Simulation summary

compound & symmetry & case & functional & remark & result \\
\hline
monoclinic ZrO₂ & - & tin-on-zirconium substitution (Sn_Zr), charge -1, spin 1/2, about C1 symmetry, nucleus: Zr with 7 O at 2.07 to 2.27 Å, 3.52 Å from the atom with the most spin & hybrid DFT (HSE06) & this charge is never the stable one; the isotropic part is numerically unsure by about 3 MHz; the isotropic part lacks core polarization & zirconium-91 principal hyperfine coupling (smallest in magnitude) 3.44 MHz; ⁹¹Zr principal hyperfine coupling constant of intermediate magnitude 3.96 MHz; ⁹¹Zr principal hyperfine coupling constant of largest magnitude 4.66 MHz \\
α-AlF₃(112̄0) & - & reaction Al* + 3 F* + 2 SiI4(g) → Al vacancy + AlFI2(g) + 2 SiFI3(g) at a top Al atom (originally bonded to 5 F), surface area of 1.39 nm² per cell & r2SCAN+rVV10 & this method missed its lab check on which materials etch & energy change of the overall reaction per etched atom 3.78 eV \\
a-InGaZnO₄ (cooling rate 3 K/ps) & - & O atom (bonded to 1 In, 1 Ga and 2 Zn; 3.29 Å from the defect) at an O vacancy with one H 3.7 Å away (charge -1; as H on metal; the missing O was bonded to 1 In, 1 Ga and 2 Zn; the metals nearest to the vacant site are Ga at 1.2 Å, Ga at 1.7 Å, Ga at 2.8 Å, Zn at 3.0 Å and In at 3.3 Å) & LAK on r2SCAN geometries & such values missed their lab check; a learned potential made the glass; it may ionize in a larger cell; metals trap two of the electrons, and in HSE06 such forms are almost never as stable as charge +1; the sign means little, as η is near 1 & ¹⁷O quadrupolar coupling constant C_Q 3.04 MHz \\
amorphous In-Ga-Zn-O (In:Ga:Zn = 3:1:1) & - & O atom (bonded to 3 In and 1 Ga; 3.95 Å from the defect) at an O vacancy with one H 2.9 Å away (charge -1; as H on metal; the missing O was bonded to 2 In, 1 Ga and 1 Zn; the metals nearest to the vacant site are Ga at 1.4 Å, In at 2.0 Å, In at 2.2 Å, Zn at 2.4 Å and Ga at 3.2 Å) & LAK on r2SCAN geometries & such values missed their lab check; a learned potential made the glass; the structure isn't a minimum in HSE06; it may ionize in a larger cell; metals trap two of the electrons, and in HSE06 such forms are almost never as stable as charge +1 & ¹⁷O quadrupolar coupling constant C_Q -1.54 MHz \\
amorphous In-Ga-Zn-O (In:Ga:Zn = 1:2:1) & - & O atom (of a hydroxyl; neighbours Ga at 1.84 Å (which has 4 O), In at 2.11 Å (6 O); H at 1.002 Å; 1.0 Å from the defect) at an O vacancy holding two H (charge +2; as one H on metal and a hydroxyl; the missing O was bonded to 1 In, 1 Ga and 1 Zn; nearest metals Zn at 1.9 Å, Ga at 2.1 Å, In at 2.9 Å, Ga at 3.3 Å and Ga at 3.3 Å) & r2SCAN ΔSCF & a learned potential made the glass; without the cell's charged background, about 0.2 eV higher per unit of positive charge & O 1s core-level binding energy shift relative to the O average in the defect-free film 1.37 eV \\
reaction Al(hfac)(CH3)* → Al(CH3)* + hfac* on Al/Cu-terminated θ-CuAl2(101) & - & hfac: hexafluoroacetylacetonate & r2SCAN+rVV10//rev-vdW-DF2 & the same calculation in rev-vdW-DF2 missed its lab check; the saddle has no imaginary mode on a rigid slab & activation energy from the adsorbed reactant 1.45 eV \\
PH₃ adsorbed on Cl-terminated Ge(111), with one Cl on each top Ge atom & - & coverage 0.80 × 10¹⁴ cm⁻², molecular state & r2SCAN+rVV10 & not checked against measurements & E_ads (negative for stable adsorption) -0.14 eV \\
rock-salt MgO & - & titanium-vacancy pair (Ti_Mg–v_Mg), ground-state structure at each charge state q & hybrid DFT (HSE06) & the supercell may bias an open shell's anisotropy; not checked against measurements & ΔEf (q = -1, EF = E_VBM) at a hydrostatic volume change ΔV/V0 = -1.5% 47 meV; ΔEf (q = -1, EF = E_VBM) at a hydrostatic volume change ΔV/V0 = +1.5% -50 meV; formation energy shift for q = -1 at EF = EV under -2% in-plane biaxial strain on (001), energetically preferred orientation -28 meV; formation energy shift for q = -1 at EF = EV under +2% in-plane biaxial strain on (001), energetically preferred orientation -178 meV; formation enthalpy change of the defect in charge state -1 with uniaxial loading along [110] to -1% strain, preferred orientation, Fermi energy at the valence-band edge -28 meV; formation enthalpy change of the defect in charge state -1 with uniaxial loading along [110] to +1% strain, preferred orientation, Fermi energy at the valence-band edge -80 meV \\
amorphous In-Zn-O with In:Zn = 1:1 & - & In atom (with a share of the trapped electrons; neighbours O at 2.09, 2.10 and 2.18 Å; nearest metal In at 2.96 Å; 3.32 Å from the defect) at interstitial H (charge -1; as a hydroxyl; nearest metals Zn at 2.6 Å, Zn at 2.6 Å, In at 2.7 Å, In at 2.7 Å and Zn at 3.0 Å) & DFT (r2SCAN) & such values missed their lab check, which had only other elements; a learned potential made the glass; it may ionize in a larger cell; metals trap two of the electrons, and in HSE06 such forms are almost never as stable as charge +1; includes a lasting rearrangement of the glass; the sign means little, as η is near 1 & C_Q(¹¹⁵In) 187 MHz; ηQ 0.84 \\
freestanding HfO₂ membrane with (011) faces and 8 cation layers, derived from the polar oIII polymorph (Pca2_1) & - & bulk P along [001], NH₃ surface density of 1 per 37 Å² on each of the two faces & one-shot HSE06 on r2SCAN+rVV10 orbitals and geometries & not checked against measurements; includes the effect of the field from its faces' net charge; the bare film is only metastable; it may have no barrier to the lower form; only metastable & ΔE_ads per NH₃ vs. the bare slab (exothermic if negative) -1.246 eV \\
Au adatom on clean wz-ZnO(101̄0), single-adatom limit & - & - & transition-state theory on HSE06//r2SCAN+rVV10 with r2SCAN+rVV10's prefactor & the same calculation in r2SCAN+rVV10 missed its lab check on barriers & hop frequency per pathway in the easiest direction at 25 °C 620000 s⁻¹; hop frequency per pathway in the easiest direction at 100 °C 1.2e+07 s⁻¹; hop frequency per pathway in the easiest direction at 250 °C 3.4e+08 s⁻¹; hop frequency per pathway in the easiest direction at 400 °C 2.2e+09 s⁻¹ \\
a free-standing (001) film of 5 cation layers cut from tetragonal (P42/nmc) Hf0.5Zr0.5O2 & - & indexed on a 3.6 × 3.6 × 5.2 Å cell, Hf and Zr in alternate planes, bare & LDA on r2SCAN+rVV10 geometries & not checked against measurements; it may have no barrier to the lower form; only metastable & E_surf (mean of both faces) 1.7 J m-2; ΔE vs. bulk monoclinic (P21/c) 626.8 meV per cation; abs(E_vac(top face) − E_vac(bottom face)) 0.01 eV \\
interstitial O near the interface of SiO2 on the polar faces of Al0.25Ga0.75N & - & 2.4 Å into the Al0.25Ga0.75N from interface 2, the N face, (000-1), of Al0.25Ga0.75N against SiO2, bonded to 2 Al + 2 Ga at charge +2, bonded to 2 Al + 1 Ga at charge -2 & hybrid DFT (HSE06) & one site in one model; the defect moves or rebonds away from this site & total spin magnetization in charge state +2 2 μB; distance from the O atom to its nearest bonded neighbor, Al, in the +2 charge state 1.924 angstrom; IAO partial charge on O (charge state +2) -0.77 e; Hirshfeld spin population of the most spin-polarized atom, N, charge state +2 0.89 μB \\
O monovacancy near the interface of ZnO(112̄0) capped with amorphous Al₂O₃ & - & a-Al₂O₃ side, 2.1 Å from interface 1, site with 3 Al nearest neighbors & HISS & one site in one model; one charge is only metastable; not converged with the cell's size; a charge may be bound only by the small cell; a lower structure may be missing; the same calculation in HSE06 missed its lab check & (+2/+1) charge transition level above the VBM of ZnO 5.07 eV \\
Cd single atom on pristine GaSe monolayer, free-standing & - & - & r2SCAN+rVV10 & this method missed its lab check & E_ads at the most favorable site, referenced to the isolated atom, positive for binding 0.16 eV; ΔETS for atom permeation, referenced to the gas-phase atom 2.06 eV; E_f at the lowest-energy site (μ_Cd = bulk Cd) 1.16 eV; transition-state energy for passing through the sheet, relative to bulk Cd 3.39 eV \\
α-cristobalite SiO₂(101) with 4.9 single Si-OH groups per nm² & - & reaction O-WCl4* + H2S → O-WCl3(SH)* + HCl (co-reactant's ligand exchange; following O-H* + WCl5 → O-WCl4* + HCl; the grafted W is bonded to one O and one OH of the surface), A = 1.63 nm² per surface cell & HSE06-D3(BJ)//r2SCAN+rVV10 with a ωB97M-V cluster correction & r2SCAN+rVV10 missed its lab check on barriers; the saddle may be that of another motion & activation barrier relative to the adsorbed state 0.78 eV; ΔE‡ measured from the infinitely separated reactants -0.03 eV; reverse activation barrier measured from the adsorbed final state 0.02 eV; overall barrier height, largest energy difference between any state and a later, higher one, counting desorption 0.86 eV \\
amorphous In-Ga-Zn oxide (In:Ga:Zn = 1:3:2) & - & O atom (neighbours Ga at 1.85 Å (which has 4 O), Zn at 1.88 Å (4 O), Ga at 1.92 Å (4 O)), defect-free, quenched sample 8 & HSE06 ΔSCF on r2SCAN geometries & not checked against measurements; a learned potential made the glass & O 1s core-level binding energy shift relative to the O average in the defect-free film 0.35 eV \\
HfO₂:Sc (12.5 cat%) in the monoclinic P21/c phase with compensating V_O on 3.12% of sites & - & epitaxially strained to the (001) plane of the polar phase at +2% biaxial strain, in its own lowest-energy orientation, single Hf₂₈Sc₄O₆₂ SQS & DFT-PBEsol & not checked against measurements & energy relative to the polar orthorhombic Pca2_1 film -88.9 meV per formula unit \\
amorphous In-Ga-Zn-O (In:Ga:Zn = 2:3:1) & - & O atom (neighbours Ga at 1.96 Å (which has 5 O), In at 2.10 Å (6 O), In at 2.28 Å (6 O), In at 2.37 Å (6 O)), quenched structure 3, no defects, broadening of 1 eV, energy axis shifted so the ZnO peak matches experiment & LAK with a full core hole on r2SCAN geometries & such values missed their lab check; a learned potential made the glass & O K-edge onset energy (σ = 0.25 Mb) 531.81 eV; centroid energy of the O K-edge absorption spectrum between 528 and 548 eV 538.39 eV; O K-edge NEXAFS peak position (1st of 3) 533.4 eV; absorption peak position E_peak at the O K edge (peak 2 of 3) 536.2 eV; E_peak (O K-edge absorption, peak 3 of 3) 538.5 eV \\
isolated Ru atom adsorbed at the B-type ledge of Au(111) (triangular microfacet geometry) & - & - & transition-state theory on PBEsol with r2SCAN+rVV10's prefactor & the same calculation in r2SCAN+rVV10 missed its lab check on barriers; the adatom is metastable, as it's lower once it enters or rearranges the surface & periphery-diffusion hopping rate per path along the foot of the step at 25 °C 44 s⁻¹; periphery-diffusion hopping rate per path along the foot of the step at 100 °C 6500 s⁻¹; periphery-diffusion hopping rate per path along the foot of the step at 250 °C 1.9e+06 s⁻¹; periphery-diffusion hopping rate per path along the foot of the step at 400 °C 4.5e+07 s⁻¹ \\
short-circuited SrVO₃(001)/HfO₂(001)/SrVO₃(001) capacitor with a polar Pca2_1 film and VO₂-terminated electrodes & - & film thickness 8 cation planes, cubic perovskite SrVO₃ matched to the film, single-domain model with abrupt interfaces, polarization counted from cubic fluorite & PBEsol with a finer k-mesh on r2SCAN+rVV10 geometries & the same calculation in HSE06 missed its lab check; the electrode is strained by up to 7.2%; an electrode reconstructed; sensitive to spin & p-type Schottky barrier with polarisation pointing towards the interface 1.49 eV \\
β-Si₃N₄(0001) with 6.0 NH₂/nm² and 6.0 NH/nm² & - & band of the antisymmetric Si-N stretch of NH bonded to two Si (one mode per cell) at the reacting site before the step Ru(dmbd)(CO)3 → Ru(dmbd)(CO)2* + CO (dmbd = 2,3-dimethylbutadiene), in-plane cell area of 1.5 nm² & r2SCAN+rVV10 & - & mean internuclear distance r of the bonds taking part in the stretch 1.709 angstrom; Cartesian interatomic force constant along the bond 20.4 eV/Å² \\
zinc-blende CdTe & - & iodine-on-tellurium substitution (I_Te) & r2SCAN+rVV10 with HSE06 band edges & this method missed its lab check & most positive thermodynamically stable charge state 1 e; lowest value of q among the stable charge states 0.00 e \\
one Zr dopant atom occupying a lattice site in the surface plane of FM Co(0001) & - & - & r2SCAN+rVV10 on rescaled rev-vdW-DF2 geometries & the same calculation in rev-vdW-DF2 missed its lab check on pure metals & Zr-on-Co substitutional formation energy E_form with chemical potentials from the elemental solids (Co ferromagnetic) -0.38 eV; segregation energy E_seg with respect to the same type of site at a depth of 4.0 Å (negative if this site is favoured) -1.14 eV \\
product complex of the gas-phase silylation Sc(Me-amd)Cp2 + Si2H6 → Sc(SiH3)Cp2 + SiH3N(C(CH3)(NCH3))(CH3) & - & singlet; Me-amd: N,N'-dimethylacetamidinate & ωB97X-D3(BJ) & - & r_Sc–N (bond cleaved in the reaction) 2.38 angstrom; MBO(Sc–N) for the bond broken during the reaction 0.33; Si···Si separation for the bond broken by the reaction 3.51 angstrom; Mayer index for the Si–Si bond that undergoes scission 0.04; r(Sc–Si) for the bond made in the reaction 2.70 angstrom; Mayer bond index of the Sc-Si bond that the reaction creates 0.82 \\
the reaction Ru(chd)(CO)3* → Ru(chd)(CO)2* + CO* on Al-terminated RuAl(100) precovered with 6.2 CH3 per nm² & - & 1.61 nm² cell, chd: 1,3-cyclohexadiene & harmonic transition-state theory on r2SCAN+rVV10//rev-vdW-DF2 & the same calculation in rev-vdW-DF2 missed its lab check on clean surfaces' barriers; may be too fast, as any rise to the separated fragments isn't counted & log10 k_fwd (s⁻¹) at 200 °C -6.5; log10 k_fwd (s⁻¹) at 300 °C -3.6; log10 k_fwd (s⁻¹) at 400 °C -1.6; log10 of the reactive sticking probability at 300 °C, assuming no blocking by the layer -14.8 \\
4H-SiC & P63mc & Cl on C's site next to Ti on Si's site, 4H polytype, charge -1, spin 1, on the quasi-cubic site of C and the quasi-cubic site of Si, about Cs symmetry, nucleus: C with 4 Si at 1.87 to 1.89 Å, 4.04 Å from the atom with the most spin, mean of 2 alike & r2SCAN on HSE06 geometries & in a test radical the isotropic part was over 25% off the all-electron value & ¹³C Fermi contact term a 9.71 MHz; b(¹³C) (where A∥ = a + 2b) 0.46 MHz \\
ferroelectric orthorhombic (Pca2_1) Hf₀.₅Zr₀.₅O₂(001) sandwiched between short-circuited Si-terminated CoSi₂(001) electrodes & - & 8 cation planes thick, ordered alloy, fluorite-type CoSi2 strained to fit the film, abrupt single-domain model, polarization counted from cubic fluorite, with 1/2 H added for each outermost cation at its top interface, polarized away from the top interface & RPBE on r2SCAN+rVV10 geometries & not checked against measurements; the electrode is strained by up to 5.1% & n-type Schottky barrier shift at the top interface with respect to the stoichiometric case -0.16 eV \\
Al(C₂H₅)Cl₂* → Al(C₂H₅)Cl* + Cl* on Al/Cu-terminated η2-CuAl(001) (axes b < c < a) & - & - & harmonic transition-state theory on RPBE//rev-vdW-DF2 & - & log10 k_fwd (s⁻¹) at 200 °C 7.8; log10 k_fwd (s⁻¹) at 300 °C 8.8; log10 k_fwd (s⁻¹) at 400 °C 9.5; log10(k_rev/s⁻¹) at 300 °C, per site at unit coverages 9.5; base-10 logarithm of the reactive sticking coefficient at 300 °C 0.0 \\
cubic ZnS & - & silver-on-zinc substitution (Ag_Zn), spin state with total moment 1 μB for defect charge 0 and 0 μB for defect charge -1 & hybrid DFT (HSE06) & from an extrapolated curve; such barriers missed their lab check, and real ones can be far lower & hole capture barrier Eb (classical, CCD, initial charge state q = -1) 0.19 eV \\
the reaction Co(CO)3(NO)* → Co(CO)3* + NO* on Si-terminated CoSi2(111) precovered with 8.1 H per nm² & - & 1.12 nm² cell & harmonic transition-state theory on r2SCAN+rVV10//rev-vdW-DF2 & the same calculation in rev-vdW-DF2 missed its lab check on clean surfaces' barriers; the layer rearranges into a lower form than its reference; counts from the reactant's rearranged layer; the top may be too high, as its layer is in a higher form than the reactant's; DFT didn't follow the whole path; may be too fast, as any rise to the separated fragments isn't counted & log10 k_fwd (s⁻¹) at 200 °C 10.1; log10 k_fwd (s⁻¹) at 300 °C 10.3; log10 k_fwd (s⁻¹) at 400 °C 10.4 \\
a 3-atom Nb cluster on Si(100)-(2×1), with one H on each dimer atom & - & lowest form found, including any reaction with the surface & DFT-PBEsol & the same calculation in r2SCAN+rVV10 missed its lab check; an atom lies within the surface; includes the cost of raising sunken adatoms to the surface; it reacts with the surface, and a lower structure may well be missing & island binding energy per atom with respect to well-separated adatoms (> 0 if bound) 1.04 eV \\